Calculated properties

formula & system & method & remark & result \\
\hline
amorphous InGaZnO4 & O atom (bonded to 1 In, 1 Ga and 2 Zn; 3.91 Å from the defect) at interstitial H (charge -1; as H on metal; nearest metals Ga at 1.6 Å, Ga at 2.6 Å, In at 2.7 Å, Zn at 2.9 Å and Ga at 3.0 Å) & DFT (r2SCAN) & such values missed their lab check; a learned potential made the glass; usually not the lowest form at this charge & ¹⁷O quadrupolar coupling constant C_Q -2.27 MHz; quadrupole asymmetry parameter η 0.12 \\
amorphous oxide of In and Zn in the atomic ratio 1:5 & O atom (bonded to 5 Zn at 1.98 to 2.38 Å), defect-free, quenched sample 1 & LAK on r2SCAN geometries & such values missed their lab check; a learned potential made the glass & ¹⁷O quadrupolar coupling constant C_Q -1.96 MHz \\
amorphous Ga-Zn oxide (Ga:Zn = 5:1) & O atom (bonded to 3 Ga; 2.33 Å from the defect) at interstitial H (charge +1; as a hydroxyl; nearest metals Ga at 2.5 Å, Zn at 2.6 Å, Ga at 2.8 Å, Ga at 3.4 Å and Zn at 3.5 Å) & HSE06 on r2SCAN geometries & such values missed their lab check; a learned potential made the glass; includes a lasting rearrangement of the glass & ¹⁷O quadrupolar coupling constant C_Q 2.98 MHz \\
amorphous In2O3 & O atom (bonded to 4 In at 2.11 to 2.22 Å), defect-free, quenched sample 4 & r2SCAN with semicore states & such values missed their lab check; a learned potential made the glass & ¹⁷O quadrupolar coupling constant C_Q -2.01 MHz \\
amorphous In-Ga-Zn oxide (In:Ga:Zn = 4:2:3) & O atom (bonded to 3 In at 2.06 to 2.25 Å), defect-free, quenched sample 6 & r2SCAN with semicore states & such values missed their lab check; a learned potential made the glass & ¹⁷O quadrupolar coupling constant C_Q -4.38 MHz \\
amorphous In-Zn oxide (In:Zn = 1:2) & O atom (bonded to 4 In; 2.55 Å from the defect) at an O vacancy holding one H (charge +1; as H on metal; the missing O was bonded to 1 In and 2 Zn; nearest metals Zn at 1.9 Å, In at 2.0 Å, Zn at 2.0 Å, In at 3.2 Å and Zn at 3.3 Å) & HSE06 on r2SCAN geometries & such values missed their lab check; a learned potential made the glass & ¹⁷O quadrupolar coupling constant C_Q 3.81 MHz \\
amorphous In-Ga-Zn oxide (In:Ga:Zn = 1:1:4) & O atom (bonded to 1 In and 2 Zn; to 1 In and 3 Zn without the defect; 2.49 Å from the defect) at an O vacancy holding one H (charge +1; as H on metal; the missing O was bonded to 1 Ga and 3 Zn; nearest metals Ga at 1.7 Å, Zn at 1.9 Å, Zn at 2.5 Å, Zn at 2.6 Å and Zn at 3.2 Å) & LAK on r2SCAN geometries & such values missed their lab check; a learned potential made the glass; includes a lasting rearrangement of the glass & ¹⁷O quadrupolar coupling constant C_Q 4.53 MHz \\
amorphous InGaZnO_x (In/Ga/Zn molar ratio 1/1/2) & O atom (bonded to 2 In and 2 Zn; 3.05 Å from the defect) (the lower in coupling of 2 such) at an O vacancy (charge 0; the missing O was bonded to 1 In, 1 Ga and 2 Zn; nearest metals In at 1.5 Å, Zn at 2.2 Å, Zn at 2.3 Å, Ga at 2.7 Å and Zn at 3.5 Å) & HSE06 on r2SCAN geometries & such values missed their lab check; a learned potential made the glass & ¹⁷O quadrupolar coupling constant C_Q 1.57 MHz \\